First-principles data

| formula | symmetry | case | functional | remark | result |
|---|---|---|---|---|---|
| Si vacancy with added 3 H near the interface of SiO2 on Si0.75Ge0.25(001) strained to Si | - | within Si0.75Ge0.25, 3.5 Å from interface no. 1 | DFT (r2SCAN) | one site in one model; one charge is only metastable; the same calculation in HSE06 missed its lab check | +1/0 CTL relative to the Si0.75Ge0.25 VBM -0.35 eV |
| Mg-doped Σ19(331)[1-10] symmetric tilt GB of fcc Cu | - | solute on the Cu site 2.3 Å away from the interface plane, boundary area of 1.11 nm² per solute atom | DFT (r2SCAN) | this method missed its lab check | segregation energy ΔE_seg from a bulk Cu substitutional site (negative if bound) -0.35 eV |
| wurtzite AlN | P63mc | Sr on Al's site, charge +2, spin 3/2, about Cs symmetry, nucleus: N with 4 Al at 1.85 to 1.91 Å, 2.78 Å from the atom with the most spin, mean of 2 alike | r2SCAN on HSE06 geometries | the ground state is unsure; in a test radical the isotropic part was over 25% off the all-electron value | a_iso(¹⁴N) 1.76 MHz; nitrogen-14 anisotropic hyperfine parameter (A∥ − a)/2 1.23 MHz |
| amorphous SiO_x network with stoichiometry x = 1.5 (represented by Si44O66) | - | reaction Si-Si + HCl → Si-Cl + H-Si of one molecule with one Si-Si bond, at one 2.3 Å bond picked for a low transition state, with the attacked Si bonded to 2 O and 2 Si, and the leaving Si to 3 O and 1 Si at angles of 107°, 108° and 116° to the bond, in the product | r2SCAN+rVV10 | the glass is a bond-switching model | Bader atomic charge Q of the attacked silicon centre 2.10 e; atoms-in-molecules (AIM) net charge of the leaving silicon 3.12 e; Bader charge q of the Cl from the incoming molecule -0.75 e; net atomic charge of the transferred H from Bader analysis -0.66 e |
| AlI4 adsorbed on the Al/Cu-terminated (001) surface of η2-CuAl, indexed with b < c < a | - | - | r2SCAN+rVV10//rev-vdW-DF2 | the same calculation in rev-vdW-DF2 missed its lab check; some starts fell apart, so it may be short-lived | ΔE_f (vs. Al(s), HI(g), H2(g)) -7.26 eV |
| one HCl molecule on free-standing monolayer H-phase MoS2 with a seven-atom vacancy of one Mo and its six S neighbours | - | in the van der Waals well | r2SCAN+rVV10 | the molecule can also react with the sheet | center-of-mass distance from the midplane of the sheet 3.24 Å; centre-of-mass distance from the centre of the defect measured parallel to the sheet 0.19 Å; angle between the line from the molecule's Cl to its H and the normal that points away from the sheet 99 degrees; molecular Bader charge -0.03 e; smallest separation between hydrogen in the molecule and sulfur in the sheet 2.53 Å; Cl-H bond distance in the molecule 1.285 Å |
| hydroxylated monoclinic HfO2(-111), with 2.3 terminal OH and 2.3 bridging OH per nm² | - | band of the symmetric Si-Cl stretch of Cl bonded to Si (mixed with the Hf-O stretch of O bonded to three Hf and Si; skeletal bend at Si bonded to two Cl, two O and Si; the lower in wavenumber of 2 such; one mode per cell) at the reacting site after the step O-H* + Si2Cl6 → O-Si(SiCl3)Cl2* + HCl (SiCl3 = trichlorosilyl), 1.3 nm² cell | r2SCAN+rVV10 | not checked against measurements; the product may have lower forms | infrared band strength per cell for out-of-plane polarisation 12 km/mol |
| trivalent silicon defect (neighbors: 2 Ge + 1 Si) near the interface of Si-lattice-matched strained Si0.75Ge0.25(001) with a HfO2-on-SiO2 dielectric | - | 0.6 Å into the Si0.75Ge0.25 from interface 4, the lower (001) face of Si0.75Ge0.25 against SiO2, total charge 0, reaction: Si-H + H2O → Si-OH + H2 | DFT (r2SCAN) | one path at one site in one model; not checked against measurements | ΔE‡ (forward) 1.56 eV; reverse energy barrier 1.72 eV; reaction energy (negative = exothermic) -0.17 eV |
| adsorbate-free Al(111) | - | adsorbed product of the step H2 → H* + H* (H2 dissociates at a bond to H), areal coverage of 0.91 per square nanometer | r2SCAN on r2SCAN+rVV10 geometries | the product may have lower forms | electron work function (EWF) with adsorbate 4.25 eV |
| 6-coordinate surface site on α-AlF3(01-12) | - | reaction Al(CH3)2* + F* → Al vacancy + AlF(CH3)2(g) at a top Al atom (originally bonded to 6 F), lateral cell area of 1.92 nm² | ωB97M-V//r2SCAN+rVV10 | not checked against measurements | energy cost of releasing the etch product from the surface into the gas phase 4.03 eV |
| beta-Ga2O3 | C2/m | complex of Mg substituting for Ga and C substituting for O, charge 0, spin 1/2, on the O site with 3 Ga at a mean 1.91 Å and the Ga site with 6 O at a mean 2.00 Å, about C1 symmetry, nucleus: O with 3 Ga at 1.82 to 2.00 Å, 2.74 Å from the atom with the most spin | r2SCAN on HSE06 geometries | in a test radical the isotropic part was over 25% off the all-electron value | ¹⁷O isotropic hyperfine coupling constant -22.7 MHz; A_dip(¹⁷O) (A∥ = A_iso + 2A_dip) -4.81 MHz |
| amorphous indium gallium zinc oxide with an atomic ratio of In:Ga:Zn = 1:3:6 | - | O atom (bonded to 2 Ga and 1 Zn; 3.17 Å from the defect) at interstitial H (charge -1; as H on metal; nearest metals Zn at 1.7 Å, Ga at 1.9 Å, Ga at 2.8 Å, In at 2.8 Å and Zn at 2.9 Å) | LAK on r2SCAN geometries | such values missed their lab check; a learned potential made the glass; usually not the lowest form at this charge | ¹⁷O quadrupole coupling constant (C_Q) 4.93 MHz |